W (tungsten) (space group Pm-3n, No. 223), C at a vacancy trap site, ground-state W site, vacancies at equilibrium, 1 bar CH4 + 1 bar H2, ignoring compound formation by r2SCAN+rVV10 on rescaled r2SCAN geometries (remark: not checked against measurements) → log10 of the equilibrium concentration of dissolved C in atoms per host atom at 100 °C -58.2, log10 of the equilibrium concentration of dissolved C in atoms per host atom at 400 °C -29.5, log10 of the equilibrium concentration of dissolved C in atoms per host atom at 800 °C -16.0
Ti2AlN (space group P63/mmc), interstitial C, C takes a site of N and pushes that atom out, under 1 bar each of CH4 and H2, if no compound forms by PBEsol on rescaled r2SCAN geometries (remark: not checked against measurements; the lowest interstitial has a host atom off its site, which may take a high barrier to reach; in the undisturbed crystal it would dissolve less, bind to vacancies more strongly and perhaps move faster; beyond the dilute limit, so only a formal value) → log10 of the equilibrium concentration of dissolved C in atoms per host atom at 800 °C -1.8